Computed values

compound, theory, result
hafnium replacing one molybdenum atom 4.6 Å below the tetragonal MoSi2(110) surface terminated by molybdenum and silicon, rev-vdW-DF2, height of Hf above the clean surface's top atoms -4.51 Å; displacement of Hf from the lattice site 0.05 Å; distance from Hf to the nearest Si 2.66 Å; distance from Hf to the nearest Mo 3.21 Å; Bader charge of Hf 1.13 e; largest displacement of a host atom 0.11 Å
Hf substituting for one Mo atom at a depth of 2.5 Å in Mo(111), rev-vdW-DF2, height of Hf above the clean surface's top atoms -2.47 Å; displacement of Hf from the lattice site 0.02 Å; distance from Hf to the nearest Mo 2.61 Å; Bader charge of Hf 1.03 e; largest displacement of a host atom 0.14 Å